Simulation summary

Task: estimate the HSE06 on r2SCAN geometries result for Tl on In's site at the inversion domain boundary of the type IDB* on (10-10) in InN (P63mc) (charge 0) (remark: not checked against measurements).
Answer: segregation energy at the site closest to the fault plane (negative = bound) -0.018 eV

Task: estimate the r²SCAN result for Ge on Cu's site at the top of the slip by 1/6[11-2] on (111) in Cu (Fm-3m) (remark: not checked against measurements).
Answer: segregation energy at the site closest to the fault plane (negative = bound) -0.088 eV and Δγ per 1% of sites (dilute random solution estimate) -5.6 mJ/m²

Q: What does r²SCAN give for Be on Hf's site at the I2 stacking fault on (0001) in Hf (P63/mmc) (remark: not checked against measurements)?
A: The segregation energy at the site closest to the fault plane (negative = bound) is -0.105 eV and the E<sub>seg</sub> at the most stable site near the fault, negative for binding is -0.147 eV.

Q: What does HSE06 on r2SCAN geometries give for Ge on P's site at the antiphase boundary on (110) in InP (F-43m) (after a lateral shift from the ideal structure, charge state -1) (remark: not checked against measurements; the reference site may not be converged)?
A: The segregation energy at the site closest to the fault plane (negative = bound) is -0.422 eV.

Task: estimate the r²SCAN result for As on Al's site at the inversion domain boundary of the type IDB* on (10-10) in AlN (P63mc) (charge 0) (remark: not checked against measurements).
Answer: segregation energy at the site closest to the fault plane (negative = bound) -0.138 eV

Task: estimate the r²SCAN result for the Ru vacancy at the top of the slip by 1/3[1-100] on (0001) in Ru (P6<sub>3</sub>/mmc) (remark: not checked against measurements; the reference site may not be converged).
Answer: segregation energy at the site closest to the fault plane (negative = bound) -0.605 eV

Q: What does HSE06 on r2SCAN geometries (VASP) give for Se on Si's site at the single Shockley stacking fault (3,1) on (0001) in SiC (P63mc) (4H polytype, Zhdanov numbers counted towards the Si face, charge 0) (remark: not checked against measurements; a lower structure may be missing)?
A: The segregation energy at the site closest to the fault plane (relative to the bulk cubic site, negative if bound) is 0.105 eV and the minimum segregation energy over sites near the fault (with respect to the cubic site in the bulk, negative for attraction) is -0.061 eV.

Task: estimate the RPBE on r2SCAN geometries result for Re on W's site at the top of the slip by 1/2[11-1] on (112) in W (Im-3m) (remark: not checked against measurements).
Answer: segregation energy at the site closest to the fault plane (negative = bound) -0.342 eV

Q: What does r²SCAN give for interstitial H at the intrinsic stacking fault on (111) in AlP (F-43m) (defect charge of +1) (remark: not checked against measurements; the reference site may not be converged)?
A: The minimum segregation energy over sites in the planar fault, for the side of the polar fault on which the defect has the lower energy, negative if bound to the fault is -0.061 eV and the minimum segregation energy over sites near the planar fault, for the side of the polar fault on which the defect has the lower energy, negative if bound to the fault is -0.071 eV.

Task: estimate the RPBE on r2SCAN geometries result for Mo on Ir's site at the intrinsic stacking fault on (111) in Ir (Fm-3m) (remark: not checked against measurements).
Answer: segregation energy at the site closest to the fault plane (negative = bound) -0.243 eV

Q: What does PBEsol on r2SCAN geometries give for As on N's site at the intrinsic stacking fault on (111) in BN (F-43m) (defect charge of 0) (remark: not checked against measurements)?
A: The segregation energy at the site closest to the fault plane (negative = bound) is -0.242 eV.

Q: What does PBEsol on r2SCAN geometries give for Zr on Al's site at the antiphase boundary on (112) in RuAl (Pm-3m) (with a shift of 1/2[11-1], after sliding sideways from the ideal structure) (remark: not checked against measurements)?
A: The segregation energy at the site closest to the fault plane (negative = bound) is 0.110 eV.